Simulation summary

At the r2SCAN+rVV10 level, antipolar orthorhombic (Pbca) Hf0.5Zr0.5O2 doped with 6.25 cat.% Sc, charge-compensated by oxygen vacancies on 1.56% of the O sites (ε_xx = ε_yy = 0% referred to the polar phase's (111) plane, this phase's own lowest-energy orientation, one SQS realization, Hf15Zr15Sc2O63) shows a mean Bader charge of Sc of 2.12 e, a mean Bader charge of Hf of 2.73 e, a mean Bader charge of Zr of 2.69 e and a mean Bader charge of O of -1.36 e. According to r2SCAN+rVV10, monoclinic (P21/c) HfO2 with Sc on 6.25% of the cation sites and compensating vacancies on 1.56% of the O sites (clamped to the polar phase's (001) plane at +3% biaxial strain, in its own lowest orientation, one quasi-random Hf30Sc2O63 cell) has a mean Bader charge of Sc of 2.11 e, a mean Bader charge of Hf of 2.72 e and a mean Bader charge of O of -1.36 e. According to r2SCAN+rVV10, Sc-doped polar orthorhombic ZrO2 (Pca2₁) with Sc on 6.25% of cation sites and charge-compensating vacancies on 1.56% of O sites (ε_xx = ε_yy = +2% referred to the polar phase's (001) plane, this phase's own lowest-energy orientation, one SQS realization, Zr30Sc2O63) has a mean Bader charge of Sc of 2.12 e, a mean Bader charge of Zr of 2.69 e and a mean Bader charge of O of -1.35 e. At the r2SCAN+rVV10 level, cation-anion co-doped Hf0.5Zr0.5O2 (Sc on 6.25% of metal sites, F on 3.12% of anion sites) in the antipolar orthorhombic Pbca phase (zero stress, one Hf15Zr15Sc2O62F2 special quasirandom structure (SQS)) shows a mean Bader charge of Sc of 2.14 e, a mean Bader charge of Hf of 2.73 e, a mean Bader charge of Zr of 2.69 e, a mean Bader charge of O of -1.35 e and a mean Bader charge of F of -0.82 e.